{"compound": "cubic Co4CdCaO8", "space_group": "F-43m", "method": "CHGNet 0.3.0 (machine-learned potential)", "volume [Å³ per atom]": 11.0}